{"compound": "scandium aluminum indium nitride Sc6AlInN8", "space_group": "P2/m", "method": "DFT-PBE", "calculated density [g/cc]": 4.783, "average distance from each atom to its closest neighbor [angstrom]": 2.215, "a [angstrom]": 5.528, "unit-cell parameter b [angstrom]": 3.190, "cell length c [angstrom]": 10.48, "lattice angle β of the conventional cell [degrees]": 100.3}
{"compound": "lutetium aluminum gallium oxide Lu4Al3GaO12", "space_group": "R3", "method": "DFT-PBE", "calculated density [g/cc]": 7.652, "average distance from each atom to its closest neighbor [angstrom]": 2.006, "a [angstrom]": 5.284, "cell length c [angstrom]": 28.07, "average distance from Al to its 6 nearest neighbors [angstrom]": 1.988, "average distance from Ga to its 6 nearest neighbors [angstrom]": 2.074}
{"compound": "cobalt nickel platinum boride Co4Ni3PtB4", "space_group": "Amm2", "method": "DFT-PBEsol", "calculated density [g/cc]": 10.12, "average distance from each atom to its closest neighbor [angstrom]": 2.087, "a [angstrom]": 4.266, "unit-cell parameter b [angstrom]": 7.090, "cell length c [angstrom]": 7.054, "average distance from Ni to its 15 nearest neighbors [angstrom]": 2.471}
{"compound": "Ru6LaDyBC3", "space_group": "P-6m2", "method": "DFT-PBE", "calculated density [g/cc]": 10.18, "average distance from each atom to its closest neighbor [angstrom]": 2.289, "a [angstrom]": 5.541, "cell length c [angstrom]": 5.855, "average distance from B to its 6 nearest neighbors [angstrom]": 2.179, "average distance from C to its 6 nearest neighbors [angstrom]": 2.165}
{"compound": "Al3InAs4", "space_group": "P-43m", "method": "DFT-PBE", "calculated density [g/cc]": 4.132, "average distance from each atom to its closest neighbor [angstrom]": 2.512, "a [angstrom]": 5.839, "average distance from In to its 4 nearest neighbors [angstrom]": 2.637, "average distance from Al to its 4 nearest neighbors [angstrom]": 2.494}
{"compound": "indium gallium aluminum arsenide InGa2AlAs4", "space_group": "Cm", "method": "DFT-r2SCAN", "calculated density [g/cc]": 4.992, "average distance from each atom to its closest neighbor [angstrom]": 2.476, "a [angstrom]": 15.18, "unit-cell parameter b [angstrom]": 4.069, "cell length c [angstrom]": 7.068, "lattice angle β of the conventional cell [degrees]": 117.7}
{"compound": "AuCsICl2", "space_group": "Fmmm", "method": "DFT-PBEsol", "calculated density [g/cc]": 5.220, "average distance from each atom to its closest neighbor [angstrom]": 2.732, "a [angstrom]": 10.98, "unit-cell parameter b [angstrom]": 11.00, "cell length c [angstrom]": 11.12, "mean nearest-neighbour distance of Cl [angstrom]": 2.332}
{"compound": "Y2SiGeO7", "space_group": "Cm", "method": "DFT-PBEsol", "calculated density [g/cc]": 4.376, "average distance from each atom to its closest neighbor [angstrom]": 1.783, "a [angstrom]": 6.912, "unit-cell parameter b [angstrom]": 9.043, "cell length c [angstrom]": 4.846, "lattice angle β of the conventional cell [degrees]": 102.0}
{"compound": "ordered ZnTe0.75S0.25", "space_group": "P-43m", "method": "DFT-PBEsol", "calculated density [g/cc]": 5.487, "average distance from each atom to its closest neighbor [angstrom]": 2.471, "a [angstrom]": 5.894, "average distance from Te to its 4 nearest neighbors [angstrom]": 2.612, "average distance from S to its 4 nearest neighbors [angstrom]": 2.386}
{"compound": "Al3GaAs4", "space_group": "Pm-3m", "method": "DFT-PBE", "calculated density [g/cc]": 4.942, "average distance from each atom to its closest neighbor [angstrom]": 2.664, "a [angstrom]": 5.329, "average distance from Al to its 6 nearest neighbors [angstrom]": 2.664, "average distance from Ga to its 6 nearest neighbors [angstrom]": 2.664}
{"compound": "intermetallic La3ThZn2", "space_group": "Fmm2", "method": "DFT-r2SCAN", "calculated density [g/cc]": 7.707, "average distance from each atom to its closest neighbor [angstrom]": 3.057, "a [angstrom]": 5.149, "unit-cell parameter b [angstrom]": 11.41, "cell length c [angstrom]": 11.43, "average distance from Th to its 15 nearest neighbors [angstrom]": 3.674}
{"compound": "Ga4Bi3Sb", "space_group": "I4mm", "method": "DFT-PBE", "calculated density [g/cc]": 7.846, "average distance from each atom to its closest neighbor [angstrom]": 2.905, "a [angstrom]": 6.576, "cell length c [angstrom]": 10.06, "average distance from Bi to its 4 nearest neighbors [angstrom]": 2.956, "average distance from Sb to its 4 nearest neighbors [angstrom]": 2.875}
{"compound": "PbSrS2O8", "space_group": "Pmc2_1", "method": "DFT-PBE", "calculated density [g/cc]": 4.933, "average distance from each atom to its closest neighbor [angstrom]": 1.669, "a [angstrom]": 5.497, "unit-cell parameter b [angstrom]": 7.017, "cell length c [angstrom]": 8.499, "average distance from Sr to its 10 nearest neighbors [angstrom]": 2.791}
{"compound": "Ga3In2As3Sb2", "space_group": "Cm", "method": "DFT-PBE", "calculated density [g/cc]": 5.278, "average distance from each atom to its closest neighbor [angstrom]": 2.578, "a [angstrom]": 14.32, "unit-cell parameter b [angstrom]": 4.326, "cell length c [angstrom]": 10.58, "lattice angle β of the conventional cell [degrees]": 119.4}
{"compound": "Nb4Ta4CP7", "space_group": "Imm2", "method": "DFT-PBE", "calculated density [g/cc]": 8.880, "average distance from each atom to its closest neighbor [angstrom]": 2.461, "a [angstrom]": 6.575, "unit-cell parameter b [angstrom]": 6.590, "cell length c [angstrom]": 11.43, "average distance from P to its 6 nearest neighbors [angstrom]": 2.535}
{"compound": "tantalum niobium carbide Ta2NbC3", "space_group": "Immm", "method": "DFT-PBEsol", "calculated density [g/cc]": 12.37, "average distance from each atom to its closest neighbor [angstrom]": 2.216, "a [angstrom]": 3.141, "unit-cell parameter b [angstrom]": 4.447, "cell length c [angstrom]": 9.432, "average distance from Ta to its 6 nearest neighbors [angstrom]": 2.218}
{"compound": "Sn3Ge3P2N6", "space_group": "P-6", "method": "DFT-PBEsol", "calculated density [g/cc]": 4.904, "average distance from each atom to its closest neighbor [angstrom]": 1.973, "a [angstrom]": 9.283, "cell length c [angstrom]": 3.267, "average distance from N to its 3 nearest neighbors [angstrom]": 1.958, "average distance from P to its 3 nearest neighbors [angstrom]": 2.397}
{"compound": "Sr4Li4AlSn3", "space_group": "P3m1", "method": "DFT-PBEsol", "calculated density [g/cc]": 3.844, "average distance from each atom to its closest neighbor [angstrom]": 3.080, "a [angstrom]": 5.051, "cell length c [angstrom]": 14.89, "average distance from Sn to its 3 nearest neighbors [angstrom]": 2.924, "average distance from Al to its 3 nearest neighbors [angstrom]": 2.932}
{"compound": "SnSi5GeC5", "space_group": "Pm", "method": "DFT-r2SCAN", "calculated density [g/cc]": 4.273, "average distance from each atom to its closest neighbor [angstrom]": 1.956, "a [angstrom]": 5.771, "unit-cell parameter b [angstrom]": 3.231, "cell length c [angstrom]": 8.165, "lattice angle β of the conventional cell [degrees]": 90.32}
{"compound": "intermetallic AlVRe2", "space_group": "F-43m", "method": "DFT-PBEsol", "calculated density [g/cc]": 13.38, "average distance from each atom to its closest neighbor [angstrom]": 2.628, "a [angstrom]": 6.069, "average distance from Re to its 8 nearest neighbors [angstrom]": 2.628, "average distance from V to its 8 nearest neighbors [angstrom]": 2.628}
{"compound": "Hf3ZrN4", "space_group": "Pm-3m", "method": "DFT-r2SCAN", "calculated density [g/cc]": 12.19, "average distance from each atom to its closest neighbor [angstrom]": 2.265, "a [angstrom]": 4.531, "average distance from Hf to its 6 nearest neighbors [angstrom]": 2.265, "average distance from Zr to its 6 nearest neighbors [angstrom]": 2.265}
{"compound": "cesium rubidium platinum iodide CsRbPtI6", "space_group": "F-43m", "method": "DFT-r2SCAN", "calculated density [g/cc]": 5.167, "average distance from each atom to its closest neighbor [angstrom]": 3.000, "a [angstrom]": 11.47, "average distance from Rb to its 12 nearest neighbors [angstrom]": 4.060, "average distance from Cs to its 12 nearest neighbors [angstrom]": 4.060}
{"compound": "AlCoLiNaO4", "space_group": "Cm", "method": "DFT-PBEsol", "calculated density [g/cc]": 4.261, "average distance from each atom to its closest neighbor [angstrom]": 1.966, "a [angstrom]": 10.14, "unit-cell parameter b [angstrom]": 2.845, "cell length c [angstrom]": 4.918, "lattice angle β of the conventional cell [degrees]": 98.98}
{"compound": "Cd4TeSSe2", "space_group": "Pm", "method": "DFT-PBEsol", "calculated density [g/cc]": 5.539, "average distance from each atom to its closest neighbor [angstrom]": 2.608, "average distance from S to its 4 nearest neighbors [angstrom]": 2.565, "average distance from Te to its 4 nearest neighbors [angstrom]": 2.762}
{"compound": "PbSnHf2Si4O16", "space_group": "Imm2", "method": "DFT-PBE", "calculated density [g/cc]": 6.960, "average distance from each atom to its closest neighbor [angstrom]": 1.850, "a [angstrom]": 6.437, "unit-cell parameter b [angstrom]": 6.444, "cell length c [angstrom]": 12.09, "average distance from Sn to its 6 nearest neighbors [angstrom]": 2.080}
{"compound": "ordered Ta0.5Nb0.5N", "space_group": "C2", "method": "DFT-PBE", "calculated density [g/cc]": 11.45, "average distance from each atom to its closest neighbor [angstrom]": 2.219, "a [angstrom]": 4.121, "unit-cell parameter b [angstrom]": 10.31, "cell length c [angstrom]": 6.516, "lattice angle β of the conventional cell [degrees]": 108.4}
{"compound": "Fe2CdSr2BaO6", "space_group": "Cm", "method": "DFT-PBE", "calculated density [g/cc]": 5.777, "average distance from each atom to its closest neighbor [angstrom]": 2.125, "a [angstrom]": 9.279, "unit-cell parameter b [angstrom]": 5.800, "cell length c [angstrom]": 6.823, "lattice angle β of the conventional cell [degrees]": 97.86}
{"compound": "Zn3S2Te", "space_group": "R3", "method": "DFT-PBEsol", "calculated density [g/cc]": 4.912, "average distance from each atom to its closest neighbor [angstrom]": 2.370, "a [angstrom]": 6.833, "cell length c [angstrom]": 19.45, "average distance from Te to its 4 nearest neighbors [angstrom]": 2.567}
{"compound": "NbTaScLaO8", "space_group": "Cm", "method": "DFT-PBEsol", "calculated density [g/cc]": 6.110, "average distance from each atom to its closest neighbor [angstrom]": 1.976, "a [angstrom]": 14.92, "unit-cell parameter b [angstrom]": 3.888, "cell length c [angstrom]": 5.503, "lattice angle β of the conventional cell [degrees]": 94.05}
{"compound": "PbSnSi4Ge6", "space_group": "C222", "method": "DFT-PBE", "calculated density [g/cc]": 4.883, "average distance from each atom to its closest neighbor [angstrom]": 2.490, "a [angstrom]": 5.803, "unit-cell parameter b [angstrom]": 17.65, "cell length c [angstrom]": 5.804, "average distance from Sn to its 4 nearest neighbors [angstrom]": 2.636}
{"compound": "SnGeSi2O8", "space_group": "C2", "method": "DFT-PBEsol", "calculated density [g/cc]": 3.386, "average distance from each atom to its closest neighbor [angstrom]": 1.666, "a [angstrom]": 7.136, "unit-cell parameter b [angstrom]": 7.121, "cell length c [angstrom]": 7.248, "lattice angle β of the conventional cell [degrees]": 90.00}
{"compound": "Zn2Hg2Se2TeS", "space_group": "R3m", "method": "DFT-PBE", "calculated density [g/cc]": 6.375, "average distance from each atom to its closest neighbor [angstrom]": 2.535, "a [angstrom]": 4.279, "cell length c [angstrom]": 41.87, "average distance from Te to its 4 nearest neighbors [angstrom]": 2.689, "average distance from S to its 4 nearest neighbors [angstrom]": 2.548}